Computed values

DFT (r2SCAN) gives Co3Ta (Pmmn, No. 59) a bulk elastic modulus of 215 GPa.
DFT (r2SCAN) predicts that AgCo2Nb (Pm-3m, No. 221) has a formation energy from the elements of 0.25 eV atom⁻¹.